Computed values

Task: estimate the N12 result for monoclinic LaIn2BiTe4 (space group P2/m).
Answer: VRH shear modulus G 15.21 GPa, modulus of elasticity (Hill average) 38.55 GPa, polycrystalline Poisson's ratio ν (Hill average) 0.268, polycrystalline longitudinal sound velocity 2.728 km/s, transverse sound velocity vt of the polycrystalline aggregate 1.537 km/s and elastic-constant Debye temperature TD 155.5 K

Task: estimate the PET-OMat-S (machine-learned potential) result for monoclinic TaIr5 (space group C2/m) (lattice fixed to that of TaPt5).
Answer: VRH shear modulus G 145.1 GPa, modulus of elasticity (Hill average) 364.4 GPa, polycrystalline Poisson's ratio ν (Hill average) 0.256, polycrystalline longitudinal sound velocity 4.701 km/s, transverse sound velocity vt of the polycrystalline aggregate 2.694 km/s and elastic-constant Debye temperature TD 355.0 K

Task: estimate the SevenNet-0 (machine-learned potential) result for orthorhombic Mo2Ru3IrCo2 (space group Pmm2).
Answer: VRH shear modulus G 41.83 GPa, modulus of elasticity (Hill average) 118.7 GPa, polycrystalline Poisson's ratio ν (Hill average) 0.419, polycrystalline longitudinal sound velocity 4.954 km/s, transverse sound velocity vt of the polycrystalline aggregate 1.850 km/s and elastic-constant Debye temperature TD 261.4 K

Task: estimate the PET-OMat-S (machine-learned potential) result for orthorhombic Ta4VW (space group Pmma).
Answer: VRH shear modulus G 42.93 GPa, modulus of elasticity (Hill average) 120.0 GPa, highest phonon frequency at q = 0 for the cell used in the calculation 212.6 1/cm, total energy with respect to the Pmmm-ordered phase -4.322 meV/atom, polycrystalline Poisson's ratio ν (Hill average) 0.398 and polycrystalline longitudinal sound velocity 4.039 km/s

Task: estimate the PBEsol result for tetragonal Li2CsICl2 (space group I-42m).
Answer: VRH shear modulus G 3.15 GPa, modulus of elasticity (Hill average) 8.85 GPa, second-order elastic constant C11 23.88 GPa, second-order elastic constant C12 14.93 GPa and second-order elastic constant C13 17.14 GPa

Q: What does r2SCAN give for hexagonal NpCl3 (space group P6_3/m)?
A: The VRH shear modulus G is 21.20 GPa, the modulus of elasticity (Hill average) is 53.94 GPa, the second-order elastic constant C11 is 56.52 GPa, the second-order elastic constant C12 is 21.31 GPa, the second-order elastic constant C13 is 33.51 GPa and the second-order elastic constant C33 is 75.55 GPa.

Q: What does r2SCAN+D3(BJ) give for monoclinic SnZrBr6 (space group C2/m)?
A: The VRH shear modulus G is 10.00 GPa, the modulus of elasticity (Hill average) is 25.42 GPa and the polycrystalline Poisson's ratio ν (Hill average) is 0.271.

Q: What does PET-OMat-S (machine-learned potential) give for trigonal Al3Co4Ag (space group P3m1)?
A: The VRH shear modulus G is 49.62 GPa, the modulus of elasticity (Hill average) is 131.3 GPa, the second-order elastic constant C11 is 188.5 GPa, the second-order elastic constant C12 is 100.9 GPa, the second-order elastic constant C13 is 74.44 GPa and the second-order elastic constant C33 is 239.5 GPa.

Task: estimate the PET-OMat-S (machine-learned potential) result for orthorhombic PdCuAuIn (space group Pmmm).
Answer: VRH shear modulus G 33.95 GPa, modulus of elasticity (Hill average) 93.28 GPa, polycrystalline Poisson's ratio ν (Hill average) 0.374, polycrystalline longitudinal sound velocity 3.727 km/s, transverse sound velocity vt of the polycrystalline aggregate 1.673 km/s and elastic-constant Debye temperature TD 220.7 K

Q: What does r2SCAN give for trigonal In3PAs2 (space group P-3m1)?
A: The VRH shear modulus G is 34.65 GPa, the modulus of elasticity (Hill average) is 90.27 GPa, the second-order elastic constant C11 is 122.2 GPa, the second-order elastic constant C12 is 50.44 GPa, the second-order elastic constant C13 is 57.51 GPa and the second-order elastic constant C33 is 110.8 GPa.

Task: estimate the MACE-MPA-0 (machine-learned potential) result for monoclinic La4AgPdSn8 (space group Cm).
Answer: VRH shear modulus G 30.04 GPa, modulus of elasticity (Hill average) 77.46 GPa, polycrystalline Poisson's ratio ν (Hill average) 0.289, polycrystalline longitudinal sound velocity 3.716 km/s, transverse sound velocity vt of the polycrystalline aggregate 2.023 km/s and elastic-constant Debye temperature TD 221.8 K

Q: What does r2SCAN+rVV10 give for monoclinic PtS2O8 (space group C2/m)?
A: The VRH shear modulus G is 12.86 GPa, the modulus of elasticity (Hill average) is 33.03 GPa and the polycrystalline Poisson's ratio ν (Hill average) is 0.284.

Task: estimate the SevenNet-0 (machine-learned potential) result for orthorhombic Rb2TlAs (space group Amm2) (lattice fixed to that of Cs2TlAs) (remark: doubtful: it relaxed to a cell whose proportions differ from the given one's by over 8%).
Answer: VRH shear modulus G 4.53 GPa, modulus of elasticity (Hill average) 9.68 GPa, polycrystalline Poisson's ratio ν (Hill average) 0.067, polycrystalline longitudinal sound velocity 1.537 km/s, transverse sound velocity vt of the polycrystalline aggregate 1.047 km/s and elastic-constant Debye temperature TD 95.39 K

Q: What does rVV10 give for hexagonal ZrS2 (space group P6_3mc) (lattice fixed to that of ZrSe2)?
A: The VRH shear modulus G is 13.77 GPa, the modulus of elasticity (Hill average) is 31.64 GPa, the second-order elastic constant C11 is 99.30 GPa, the second-order elastic constant C12 is 13.87 GPa and the second-order elastic constant C13 is -1.18 GPa.

Q: What does MACE-MPA-0 (machine-learned potential) give for orthorhombic Ti3Co2PdSi3 (space group Amm2)?
A: The VRH shear modulus G is 83.29 GPa, the modulus of elasticity (Hill average) is 217.3 GPa, the polycrystalline Poisson's ratio ν (Hill average) is 0.305, the polycrystalline longitudinal sound velocity is 6.955 km/s, the transverse sound velocity vt of the polycrystalline aggregate is 3.686 km/s and the elastic-constant Debye temperature TD is 513.7 K.

Task: estimate the PBEsol result for cubic Li3VO4 (space group I-43m).
Answer: VRH shear modulus G 69.75 GPa, modulus of elasticity (Hill average) 168.8 GPa, second-order elastic constant C11 156.7 GPa, second-order elastic constant C12 67.35 GPa and second-order elastic constant C44 94.03 GPa

Task: estimate the MACE-MPA-0 (machine-learned potential) result for Ti3VMoN5 (space group R3m).
Answer: VRH shear modulus G 122.7 GPa, modulus of elasticity (Hill average) 317.5 GPa, second-order elastic constant C11 428.3 GPa, second-order elastic constant C12 165.6 GPa, second-order elastic constant C13 197.8 GPa and second-order elastic constant C33 340.1 GPa

Q: What does PET-MAD-S 1.6 (machine-learned potential) give for WSn4C5 (space group P3m1)?
A: The VRH shear modulus G is 68.71 GPa, the modulus of elasticity (Hill average) is 179.0 GPa, the second-order elastic constant C11 is 264.8 GPa, the second-order elastic constant C12 is 113.5 GPa, the second-order elastic constant C13 is 83.71 GPa and the second-order elastic constant C33 is 267.2 GPa.

Task: estimate the vdW-DF2 result for orthorhombic LiO2Cl (space group Cmcm).
Answer: VRH shear modulus G 13.99 GPa, modulus of elasticity (Hill average) 36.04 GPa, polycrystalline Poisson's ratio ν (Hill average) 0.288, polycrystalline longitudinal sound velocity 4.740 km/s and transverse sound velocity vt of the polycrystalline aggregate 2.586 km/s

Q: What does MACE-MPA-0 (machine-learned potential) give for rhombohedral CdNi4Ga3 (space group R-3m)?
A: The VRH shear modulus G is 29.23 GPa, the modulus of elasticity (Hill average) is 81.57 GPa, the second-order elastic constant C11 is 211.8 GPa, the second-order elastic constant C12 is 108.7 GPa, the second-order elastic constant C13 is 101.6 GPa and the second-order elastic constant C33 is 146.6 GPa.

Q: What does PET-OMAD-S (machine-learned potential) give for monoclinic Cu4ZnAl (space group C2/m)?
A: The VRH shear modulus G is 50.03 GPa, the modulus of elasticity (Hill average) is 133.1 GPa, the polycrystalline Poisson's ratio ν (Hill average) is 0.331, the polycrystalline longitudinal sound velocity is 4.998 km/s, the transverse sound velocity vt of the polycrystalline aggregate is 2.514 km/s and the elastic-constant Debye temperature TD is 365.4 K.

Q: What does MACE-MPA-0 (machine-learned potential) give for cubic IrAu7 (space group Fm-3m)?
A: The VRH shear modulus G is 30.15 GPa, the modulus of elasticity (Hill average) is 84.98 GPa, the second-order elastic constant C11 is 182.0 GPa, the second-order elastic constant C12 is 142.8 GPa, the second-order elastic constant C44 is 40.26 GPa and the polycrystalline Poisson's ratio ν (Hill average) is 0.409.

Q: What does MACE-MPA-0 (machine-learned potential) give for monoclinic Ag2SiSe3 (space group P2_1/c)?
A: The VRH shear modulus G is 12.15 GPa, the modulus of elasticity (Hill average) is 32.16 GPa, the polycrystalline Poisson's ratio ν (Hill average) is 0.323, the polycrystalline longitudinal sound velocity is 2.962 km/s, the transverse sound velocity vt of the polycrystalline aggregate is 1.515 km/s and the elastic-constant Debye temperature TD is 172.5 K.

Task: estimate the MACE-MPA-0 (machine-learned potential) result for Ni5CoCu4Bi2 (space group Cm).
Answer: VRH shear modulus G 26.25 GPa, modulus of elasticity (Hill average) 72.61 GPa, polycrystalline Poisson's ratio ν (Hill average) 0.383, polycrystalline longitudinal sound velocity 3.692 km/s, transverse sound velocity vt of the polycrystalline aggregate 1.608 km/s and elastic-constant Debye temperature TD 224.5 K

Task: estimate the PET-OMat-S (machine-learned potential) result for monoclinic ordered Sn0.5Si1.5GeC (space group Cm).
Answer: VRH shear modulus G 27.21 GPa, modulus of elasticity (Hill average) 73.73 GPa, polycrystalline Poisson's ratio ν (Hill average) 0.355, polycrystalline longitudinal sound velocity 5.075 km/s, transverse sound velocity vt of the polycrystalline aggregate 2.408 km/s and elastic-constant Debye temperature TD 317.1 K

Q: What does PET-OMAD-S (machine-learned potential) give for rhombohedral BaCa2Zn2CdIn (space group R3m)?
A: The VRH shear modulus G is 16.61 GPa, the modulus of elasticity (Hill average) is 42.18 GPa, the second-order elastic constant C11 is 66.61 GPa, the second-order elastic constant C12 is 23.24 GPa, the second-order elastic constant C13 is 19.76 GPa and the second-order elastic constant C33 is 33.23 GPa.

Task: estimate the PET-OMat-S (machine-learned potential) result for ScRhSnAl4 (space group P4/mmm).
Answer: VRH shear modulus G 44.29 GPa, modulus of elasticity (Hill average) 114.7 GPa, second-order elastic constant C11 174.4 GPa, second-order elastic constant C12 45.78 GPa, second-order elastic constant C13 57.81 GPa and second-order elastic constant C33 169.6 GPa

Task: estimate the PET-OMat-S (machine-learned potential) result for orthorhombic ZrSi5Ge6 (space group C222).
Answer: VRH shear modulus G 24.48 GPa, modulus of elasticity (Hill average) 65.21 GPa, polycrystalline Poisson's ratio ν (Hill average) 0.332, polycrystalline longitudinal sound velocity 4.960 km/s, transverse sound velocity vt of the polycrystalline aggregate 2.488 km/s and elastic-constant Debye temperature TD 290.7 K

Q: What does LDA give for cubic MgCdGe (space group F-43m)?
A: The VRH shear modulus G is 23.26 GPa, the modulus of elasticity (Hill average) is 61.81 GPa, the second-order elastic constant C11 is 90.94 GPa, the second-order elastic constant C12 is 44.64 GPa, the second-order elastic constant C44 is 23.34 GPa and the polycrystalline Poisson's ratio ν (Hill average) is 0.329.

Q: What does PBEsol give for hexagonal ordered Hg0.5Cd0.5Te (space group P6_3mc)?
A: The VRH shear modulus G is 13.54 GPa, the modulus of elasticity (Hill average) is 36.63 GPa, the second-order elastic constant C11 is 60.89 GPa, the second-order elastic constant C12 is 35.29 GPa, the second-order elastic constant C13 is 27.99 GPa and the second-order elastic constant C33 is 68.69 GPa.

Q: What does PBEsol give for tetragonal TiZnCd2 (space group P4/mmm) (lattice fixed to that of TiZnIn2) (remark: doubtful: differences from other cells or methods may come from unequal k-meshes, smearings or other settings)?
A: The VRH shear modulus G is 32.33 GPa, the modulus of elasticity (Hill average) is 85.51 GPa, the second-order elastic constant C11 is 105.5 GPa, the second-order elastic constant C12 is 56.57 GPa, the second-order elastic constant C13 is 75.34 GPa and the second-order elastic constant C33 is 99.17 GPa.

Task: estimate the MACE-MPA-0 (machine-learned potential) result for orthorhombic ZnSiSbAs (space group I2_12_12_1).
Answer: VRH shear modulus G 24.23 GPa, modulus of elasticity (Hill average) 64.04 GPa, polycrystalline Poisson's ratio ν (Hill average) 0.321, polycrystalline longitudinal sound velocity 4.388 km/s, transverse sound velocity vt of the polycrystalline aggregate 2.251 km/s and elastic-constant Debye temperature TD 256.1 K